Computed values

O-site vacancy in 1:1 In:Ga amorphous oxide (cation atomic ratio), sample #1, 180 atoms | HISS + transition-state theory with r2SCAN prefactors (remark: a learned potential made the glass; not checked against measurements) | log10 D_0 (cm²/s), q = +2, 100–400 °C -2.6
HCHO* → CH2* + O* on Ru(0001) with 1.9 chd per nm², 1.59 nm² cell, chd: 1,3-cyclohexadiene | rev-vdW-DF2 (remark: this method missed its lab check on clean surfaces' barriers; the clean surface's cell may differ in width) | transition-state destabilisation relative to the clean surface, both energies referenced to the gas (positive = less stable) 0.00 eV
cyclo-CCH2CHCHCCH2CHCH adsorption structure on Rh(100) | r2SCAN+rVV10//rev-vdW-DF2 (remark: the same calculation in rev-vdW-DF2 missed its lab check) | E_f (vs. CH4(g), H2(g)) 7.22 eV
clean α-Al2O3(1-102) surface, etch step *OH + *OH → *O + H2O(g) (H2O forming from OH and a neighbouring OH; once the site has reacted with 2 HF), 1.22 nm² surface cell | r2SCAN+rVV10 | O-H distance at the transition state (a bond that the reaction forms) 1.11 Å | scissile O–H bond length in the transition structure 1.42 Å | O-Al distance at the transition state (a bond that the reaction breaks, shortest of 3) 1.87 Å | O-Al distance at the transition state (a bond that the reaction breaks, longest of 3) 2.96 Å | lower limit for the imaginary reaction-coordinate frequency of the activated complex 438 cm-1
amorphous Ta2O5 with 4.7 OH per nm², surface Ta atom (bonded to 5 O, and to N of the adsorbate; 3.7 Å below the adsorbate-free surface's top heavy atom) beside the adsorbed product of the step O-Ti(NMe2)3* + H2O → O-Ti(NMe2)2(OH)* + HNMe2 (earlier: Ti(NMe2)4 binds at O-H and loses NMe2 as HNMe2), coverage 0.79 per nm² | HSE06 ΔSCF on r2SCAN+rVV10 geometries (remark: its lab check passed, but had no case like this; one small patch, and a learned potential made the glass; the surface is metastable, as it has a lower form; its calibration, in a metal, may not carry over; the product may have lower forms; less sure for a transition metal in a compound) | BE(Ta 4f7/2) relative to E_vac of the surface prior to adsorption (single-line experimental calibration) 30.81 eV
C (carbon) [Fd-3m], germanium on a lattice site complexed with magnesium on a lattice site, spin state with total moment 0 μB for defect charge 0 and 1 μB for defect charge -1 | HSE06 (remark: it has rearranged away from the named sites; such energies were too low in their lab check) | vertical luminescence energy for conduction-band electron capture, initial defect charge 0 0.20 eV | optical ionization energy (vertical) for electron detrapping from charge -1 2.27 eV | vertical PL energy, valence band hole captured by the defect at q = -1 3.02 eV | vertical valence-band-to-defect transition energy, initial charge 0 5.09 eV
reaction SiH3CH3* → CH3* + SiH3* on Si-terminated tetragonal MoSi2(112) precovered with 12.1 O per nm², surface cell area 1.24 nm² | harmonic transition-state theory on rev-vdW-DF2 (remark: this method missed its lab check on clean surfaces' barriers; the layer has a lower arrangement that the search missed; the surface itself rearranges; may include a further rebuilding of the surface; only an estimate, as no saddle converged) | log10(reaction probability per collision from the gas) at 300 °C, site blocking by the layer ignored -11.7
Ti(N(CH3)2)3Cp adsorbed on Si-terminated C54-TiSi2(111) precovered with 7.7 CH3 per nm², 1.82 nm² cell | rev-vdW-DF2 | longest Ti-N bond length in the adsorbate 1.96 Å | longest C-N bond length in the adsorbate 1.46 Å | longest Ti-C bond length in the adsorbate 2.45 Å | d_max(C-C) within the adsorbate 1.42 Å
F-43m CdTe host with bromine incorporated at 1.56% of the tellurium lattice positions (2.3×10²⁰ cm⁻³), periodic doping with neutral atoms, cell held at the pristine r2SCAN+rVV10 size and shape | r2SCAN (remark: not checked against measurements) | difference in Fermi level depth in the conduction band (with SOC minus without, undoped host, rigid bands, equal electron count) 0.012 eV
reconstructed amorphous SiO2 with free OH, plus 2.8 HCl per nm², recoil ejection of H2O from the surface, non-covalently held H2O, kicked as one body along the outward normal with 1.018 eV, O depth 0.83 Å from the topmost atom, 1.45 nm² cell, 0 K, one trajectory | r2SCAN molecular dynamics (remark: may be off, as the trajectory didn't conserve energy well; a learned potential made the glass) | max. displacement in the slab as the H2O group gets clear 1.18 Å
Cl on O's site in amorphous In-Ga-Zn oxide (In:Ga:Zn = 1:3:6), at an O site originally bonded to Ga at 1.82 Å, Ga at 1.83 Å, Zn at 1.98 Å, Fermi level at the conduction band minimum, against ½Cl2 and ½O2 | r2SCAN (remark: a learned potential made the glass; not checked against measurements; one site in one model; includes a lasting rearrangement of the glass) | defect formation energy E^f[X^q] for q = +1 2.40 eV
AlH(CH3)2 adsorbed on Al/Ir-terminated IrAl(110) precovered with 2.9 CH2CHCH2 per nm², 1.02 nm² cell | RPBE//rev-vdW-DF2 (remark: the same calculation in rev-vdW-DF2 missed its lab check on clean surfaces; a bond is so stretched that an adsorbate may be little more than its pieces; it may split as it lands) | change in adsorption energy relative to the clean surface (positive = weaker binding) 0.44 eV
dissociative ionization of gas-phase Sn(OH)(Me-amd) via e⁻ + Sn(OH)(Me-amd) → Sn(OH) + Me-amd⁺ (rearranged isomer) + 2 e⁻, Me-amd: N,N'-dimethylacetamidinato | CCSD(T)//ωB97X-D3(BJ) (remark: not checked against measurements) | minimum energy thermochemically required for the reaction at 0 K 11.83 eV
interstitial O in the near-interface region of the Al2O3/As-terminated In0.5Ga0.5As(001) system, 3.1 Å into the In0.5Ga0.5As from interface 1, the upper As-terminated (001) face of In0.5Ga0.5As against Al2O3, bonded to 1 As + 1 Ga at charge 0, bonded to 1 Al + 1 Ga at charge -2 | HISS (remark: one site in one model; shallow levels aren't counted; its depth differs with its charge) | lowest-energy charge state with the Fermi level at the In0.5Ga0.5As valence band edge 0.00 e | q (E_F at In0.5Ga0.5As CBM) -2 e
cluster of 4 Mo atoms on the bare IrO2(110) surface, lowest total energy among the structures sampled, no cluster-surface reaction | r2SCAN+rVV10 (remark: this method missed its lab check; may include a change of the surface itself; rests on an intact structure that is metastable against reacting with the surface; the program warned about an electronic state; the thin slab distorts) | adatom detachment energy (one atom, final state an isolated adatom) 0.27 eV
In_As close to the HfO2–InAs(001) interface, InAs In-terminated, 1.1 Å into the InAs from interface 2, the lower cation-terminated (001) face of InAs against HfO2, at a site bonded to 4 In | r2SCAN (remark: one site in one model; the same calculation in HSE06 missed its lab check) | effective U for charge state -1 0.10 eV